DFT results

(10-10)-oriented Al1 N1 surface, 10.8 Å slab / GGA-PBE / ionization energy 5.6 eV; vs measured: Al1 N1 (P63mc): ionisation energy 9.5 eV (air-exposed epitaxial film, unchanged after sputter and anneal, synchrotron ARUPS)
Mo2 S4 Se2 W1, nanosheet / HSE / calculated band gap 2.3 eV
(110)-oriented tetragonal Mo1 N1 Ti1 surface (I41md), 7.4 Å slab / GGA-PBEsol / work function 3.6 eV
Cl1 Sc1 Te1, substitutional Si impurity at the Sc site (SiSc) in a sheet, doped with 14.3% silicon, biaxially strained in-plane by +1% / GGA-PBEsol (remark: doubtful) / ionization energy 4.8 eV